| Formula | Space group | System | Functional | Remark | Result |
|---|---|---|---|---|---|
| monoclinic ZrTe₃ | No. 11 | - | HISS | - | near-Fermi-level density of states (DOS, window half-width ≈ 0.2 eV) 0.163 states/eV per atom |
| trigonal MgZrSb₂ | No. 164 | - | PBEsol | - | near-Fermi-level density of states (DOS, window half-width ≈ 0.2 eV) 0.338 states/eV per atom; ⟨v_F⟩ 5.673 10⁵ m/s; VRH shear modulus G 34.54 GPa; VRH-averaged elastic modulus E 88.46 GPa; elastic constant C11 95.27 GPa; elastic constant C12 48.93 GPa |
| tetragonal Ag₈Al(100) surface | No. 139 | 4.3-Å-thick slab | r²SCAN+D4 | doubtful | near-Fermi-level density of states (DOS, window half-width ≈ 0.2 eV) 0.220 states/eV per atom |
| orthorhombic CoSn₄ | No. 68 | - | HSE06 | - | near-Fermi-level density of states (DOS, window half-width ≈ 0.2 eV) 0.311 states/eV per atom |
| monoclinic Nb₁₀Mo(001) surface | No. 12 | 6.2-Å-thick slab | SG4 | - | near-Fermi-level density of states (DOS, window half-width ≈ 0.2 eV) 1.148 states/eV per atom |
| tetragonal PdNi₂Al₃(101) surface | No. 123 | 11.1-Å-thick slab | HSE06 | - | near-Fermi-level density of states (DOS, window half-width ≈ 0.2 eV) 0.331 states/eV per atom |
| trigonal TiTa₂WN₄(112̄0) surface | No. 156 | 5.8-Å-thick slab | HSE06 | - | near-Fermi-level density of states (DOS, window half-width ≈ 0.2 eV) 0.438 states/eV per atom |
| MnCo4Ni8 | C2/m | (100) surface, 3.9 Å film | r2SCAN | - | near-Fermi-level density of states (DOS, window half-width ≈ 0.2 eV) 0.899 states/eV per atom; electron spin polarization in an energy window around E_F -69.99 %; maximum local spin moment 3.628 Bohr magnetons |
| tetragonal Co₃CuAl₂(110) surface | No. 99 | 7.9-Å-thick slab | HSE06 | - | near-Fermi-level density of states (DOS, window half-width ≈ 0.2 eV) 0.218 states/eV per atom; electron spin polarization in an energy window around E_F 22.09 %; maximum local spin moment 1.953 Bohr magnetons |
| monoclinic Ta₂Mo₃S₅Se₅ | No. 8 | ultrathin sheet, layer count 2 | r²SCAN+D3(BJ) | - | near-Fermi-level density of states (DOS, window half-width ≈ 0.2 eV) 0.391 states/eV per atom |
| VPd₂Cu | - | (110) surface slab, approximately 8 Å thick | r2SCAN | - | near-Fermi-level density of states (DOS, window half-width ≈ 0.2 eV) 0.828 states/eV per atom |
| tetragonal NbRh₂Al₃(110) surface | No. 123 | 8.3-Å-thick slab | MS-PBEl | - | near-Fermi-level density of states (DOS, window half-width ≈ 0.2 eV) 0.625 states/eV per atom |
| Pd2CuIn | P3m1 | (11-20) surface, 5.8 Å film | PBEsol | - | near-Fermi-level density of states (DOS, window half-width ≈ 0.2 eV) 0.597 states/eV per atom |
| tetragonal HfTi₂Ge₂ | No. 127 | - | HSE06 | - | near-Fermi-level density of states (DOS, window half-width ≈ 0.2 eV) 0.547 states/eV per atom |
| Rh₃Sn₄ | - | (100) surface slab, about 12 Å thick, with cobalt in place of the outermost rhodium | WC | - | near-Fermi-level density of states (DOS, window half-width ≈ 0.2 eV) 0.737 states/eV per atom; electron spin polarization in an energy window around E_F -25.41 %; maximum local spin moment 0.959 Bohr magnetons |
| tetragonal LaTa₂Ru₃(110) surface | No. 123 | 4.4-Å-thick slab | PBEsol | doubtful | near-Fermi-level density of states (DOS, window half-width ≈ 0.2 eV) 0.802 states/eV per atom |
| rhombohedral Sc₂Zr₃Zn₂ | No. 160 | - | r²SCAN+SOC | doubtful: the average over energy may be far from the value at the Fermi level itself, and can even change the other way | near-Fermi-level density of states (DOS, window half-width ≈ 0.2 eV) 0.509 states/eV per atom |
| CoNi | P-6m2 | (11-20) surface, 4.9 Å film | PBEsol | - | near-Fermi-level density of states (DOS, window half-width ≈ 0.2 eV) 1.417 states/eV per atom; electron spin polarization in an energy window around E_F -78.05 %; maximum local spin moment 1.971 Bohr magnetons |
| NiAl2 | - | (100) film, about 8 Å thick ({100} on the underlying tetragonal axes), with Si for the outermost Al | optB88-vdW | doubtful | near-Fermi-level density of states (DOS, window half-width ≈ 0.2 eV) 0.345 states/eV per atom |
| tetragonal Ta₂WCu(110) surface | No. 123 | 9.2-Å-thick slab | PBEsol | - | near-Fermi-level density of states (DOS, window half-width ≈ 0.2 eV) 0.829 states/eV per atom |
| RuZn₂Si | - | (101̄0) surface slab, film thickness ~10 Å, plane indexed on the ordered lattice, Fe replacing the outermost Ru atoms | r2SCAN | - | near-Fermi-level density of states (DOS, window half-width ≈ 0.2 eV) 0.372 states/eV per atom; electron spin polarization in an energy window around E_F -18.79 %; maximum local spin moment 2.557 Bohr magnetons |
| tetragonal CrMnAl | No. 107 | - | HISS | - | near-Fermi-level density of states (DOS, window half-width ≈ 0.2 eV) 0.408 states/eV per atom; ⟨v_F⟩ 3.806 10⁵ m/s |
| tetragonal Mn₄FeAl₅ | No. 123 | - | HSE06 | - | near-Fermi-level density of states (DOS, window half-width ≈ 0.2 eV) 0.396 states/eV per atom; electron spin polarization in an energy window around E_F -33.61 %; maximum local spin moment 3.529 Bohr magnetons |
| La3Bi7 | - | (010) film, about 13 Å thick, with Sn for the outermost Bi | HSE06 | doubtful | near-Fermi-level density of states (DOS, window half-width ≈ 0.2 eV) 0.582 states/eV per atom |
| ZrTiSi4 | P-1 | (010) surface, 10.0 Å film | HSEsol | - | near-Fermi-level density of states (DOS, window half-width ≈ 0.2 eV) 0.331 states/eV per atom |
| CaLa2Ni2 | Cmmm | (110) surface, 12.1 Å film | PBEsol | - | near-Fermi-level density of states (DOS, window half-width ≈ 0.2 eV) 1.057 states/eV per atom |
| Bi3AsSe2 | C2/c | (010) surface, 13.8 Å film | HSE06 | - | near-Fermi-level density of states (DOS, window half-width ≈ 0.2 eV) 0.371 states/eV per atom |
| orthorhombic WAs₂(110) surface | No. 36 | 12.6-Å-thick slab | LDA | - | near-Fermi-level density of states (DOS, window half-width ≈ 0.2 eV) 0.441 states/eV per atom |
| Ca3PdAl3Ge2 | P-62m | - | r2SCAN | doubtful | near-Fermi-level density of states (DOS, window half-width ≈ 0.2 eV) 0.392 states/eV per atom |
| Au₅Cu | - | (100) surface slab, about 10 Å thick, with lithium in place of the outermost gold | r2SCAN | doubtful | near-Fermi-level density of states (DOS, window half-width ≈ 0.2 eV) 0.291 states/eV per atom |
| orthorhombic V₃C₂(010) surface | No. 63 | 13.9-Å-thick slab | HSE06 | - | near-Fermi-level density of states (DOS, window half-width ≈ 0.2 eV) 0.373 states/eV per atom |
| VAu | P21/m | (010) surface, 6.9 Å film | r2SCAN | - | near-Fermi-level density of states (DOS, window half-width ≈ 0.2 eV) 0.715 states/eV per atom |